DFT results

Fe4 Li1 O16 P4 [C2] was studied in r²SCAN+U, where its d_NN(P–O) equals 1.49 Å, its d_NN(Fe–O) equals 1.90 Å and its d_NN(Li–O) equals 1.91 Å.